Calculated properties

Within DFT-r2SCAN, a Zr substitutional on Nb (Zr<sub>Nb</sub>) in NbWMo (space group P3m1) (1/9 substitution) is found to have a density of states within about 0.4 eV of the Fermi level of 0.515 states/eV per atom.
the InAlN<sub>2</sub> (11-20) surface (space group R-3m) (9.2 Å thick film) was studied in DFT-PBEsol, where its surface energy equals 1.96 J/m2.